First-principles data

interstitial H near the interface of SiO2 on 4H-SiC(1-100), 1.7 Å into the amorphous SiO2 from interface 1, bonded to 1 O at charge +1, bonded to 1 O at charge -1; DFT-HSE06 (remark: one site in one model; its rebonding leaves an atom further out short of a bond; involves a charge that breaks a bond of the interface's own; the H stays a proton, with its electrons on the stack's own atoms; this method missed its lab check); effective correlation energy U (charge 0): 0.88 eV